Computed values

Compound & Theory & γ$_{int}$ [J/m^2] \\
\hline
K/AlGaN$_2$(0001) Schottky contact & r²SCAN & 1.67 \\